Calculated properties

| Compound | System | Functional | Magnetisation integrated within the OH group's atomic spheres at t = 5.96 fs [μB] | Magnetisation integrated within the OH group's atomic spheres at t = 12.97 fs [μB] | Magnetisation integrated within the OH group's atomic spheres at t = 21.56 fs [μB] | Magnetisation integrated within the OH group's atomic spheres at t = 33.56 fs [μB] | Magnetisation integrated within the OH group's atomic spheres at t = 46.82 fs [μB] | Magnetisation integrated within the OH group's atomic spheres at t = 63.74 fs [μB] |
|---|---|---|---|---|---|---|---|---|
| fluorinated monoclinic HfO2(001), with 7.6 bridging F per nm², then modified (added HF: 0.9 per nm²) | recoil ejection of OH from the surface, OH launched as a whole with 7.634 eV along the outward normal, its O having 2 bonds to surface Hf and lying 0.96 Å below the outermost atom, 1.06 nm² surface cell, T = 0 K, single trajectory | r2SCAN molecular dynamics | 0.00 | 0.00 | 0.00 | 0.47 | 0.58 | 0.64 |